Simulation summary

When FeSbO4 [P2/c] is calculated with r2SCAN+U, the E_f is -1.7 eV atom⁻¹.